{"compound": "amorphous SiO2 with 4.1 OH per nm²", "system": "reaction O-H* + (O)2AlCl* → (O)3Al* + HCl (later ligand exchange; following O-H* + AlCl3 → O-AlCl2* + HCl and then O-H* + O-AlCl2* → (O)2AlCl* + HCl; the grafted Al is bonded to two O and one OH of the surface), 1.45 nm² cell", "method": "r2SCAN+rVV10", "remark": "one patch of a glass that a learned potential made", "E_ZPE(TS) − E_ZPE(initial state) [eV]": -0.12, "ZPE contribution to the reaction energy, taken to the separated products [eV]": -0.16}